First-principles data

rev-vdW-DF2 gives Ge2SbGaTe5 (P3m1) ((0001)-plane biaxial strain: -4.5%, cell clamped out of plane) a mean distance to the nearest neighbour of 2.862 Å, a shortest distance from Te to its first shell of neighbours of 2.727 Å and a longest distance from Te to its first shell of neighbours of 3.125 Å.

DFT-PBEsol gives GeSiO2S2 (C2) (shear strain of +1.5% between the [010] and [100] directions) a mean distance to the nearest neighbour of 1.856 Å, a shortest distance from Ge to its first shell of neighbours of 1.749 Å and a longest distance from Ge to its first shell of neighbours of 2.234 Å.

DFT-PBEsol predicts that RuCo3Si4 (R3) (shear strain of +4.5% between the [0001] and [1-100] directions) has a mean distance to the nearest neighbour of 2.299 Å, a shortest distance from Si to its first shell of neighbours of 2.268 Å and a longest distance from Si to its first shell of neighbours of 2.936 Å.

rev-vdW-DF2 predicts that SnGe3Se4 (Pm) (+1.5% biaxial strain in the (001) plane, other dimensions held) has a mean distance to the nearest neighbour of 2.619 Å, a shortest distance from Sn to its first shell of neighbours of 2.798 Å and a longest distance from Sn to its first shell of neighbours of 2.800 Å.

DFT-PBEsol gives PdPtSi2 (P21/m) (ε = -1.5% along [010], all other strain components zero) a mean distance to the nearest neighbour of 2.422 Å, a shortest distance from Pt to its first shell of neighbours of 2.428 Å and a longest distance from Pt to its first shell of neighbours of 2.897 Å.

DFT-PBE gives Fe3Co2Pt (Imma) ((001)-plane biaxial strain: +1%, cell clamped out of plane) a mean distance to the nearest neighbour of 2.489 Å, a shortest distance from Co to its first shell of neighbours of 2.456 Å and a longest distance from Co to its first shell of neighbours of 2.833 Å.

DFT-PBEsol predicts that MgCdNF (P3m1) (cell parameters taken from MgZnNF) has a mean distance to the nearest neighbour of 1.979 Å and a mean distance from the Cd site to its first shell of neighbours of 2.050 Å.

DFT-PBEsol gives ZrTaC2 (R-3m) (ε = +2% along [0001], all other strain components zero) a mean distance to the nearest neighbour of 2.266 Å, a shortest distance from Ta to its first shell of neighbours of 2.244 Å and a longest distance from Ta to its first shell of neighbours of 2.244 Å.

DFT (r2SCAN) predicts that CsBaBr3 (Pnma) (cell parameters taken from CsPbBr3) has a mean distance to the nearest neighbour of 3.220 Å and a mean distance from the Ba site to its 6 nearest neighbours of 3.176 Å.

DFT-PBEsol predicts that GeBiSbTe4 (C2/m) ((001)-plane biaxial strain: -2.4%, cell clamped out of plane) has a mean distance to the nearest neighbour of 2.945 Å, a shortest distance from Sb to its first shell of neighbours of 2.969 Å and a longest distance from Sb to its first shell of neighbours of 3.168 Å.

r²SCAN+D3(BJ) gives NbWMo2S8 (Pmm2) (shear strain of +4.5% between the [100] and [001] directions) a mean distance to the nearest neighbour of 2.397 Å, a shortest distance from W to its first shell of neighbours of 2.394 Å and a longest distance from W to its first shell of neighbours of 2.429 Å.

DFT-PBEsol gives Zn2GeHfO6 (R3) ((0001)-plane biaxial strain: +1.6%, cell clamped out of plane) a mean distance to the nearest neighbour of 1.969 Å, a shortest distance from Zn to its first shell of neighbours of 2.012 Å and a longest distance from Zn to its first shell of neighbours of 2.261 Å.